Calculated properties

* amorphous mixed oxide of indium, gallium and zinc in the atomic proportions 1:3:6, In atom (bonded to 5 O; 2.74 Å from the defect) at interstitial H (charge +1; as a hydroxyl; nearest metals Zn at 2.2 Å, Zn at 2.4 Å, Ga at 2.4 Å, In at 2.7 Å and Zn at 2.8 Å): HSE06 on r²SCAN geometries (remark: such values missed their lab check, which had only other elements; a learned potential made the glass) C_Q (e²qQ/h) of ¹¹⁵In -330 MHz
* gaseous AlHMe2, name: hydridodimethylaluminium (DMAH): binary-encounter-Bethe (BEB) theory on Hartree-Fock orbitals with an ωB97M-V threshold (remark: this method missed its lab check) maximum total electron-impact ionization cross section 9.65 Å²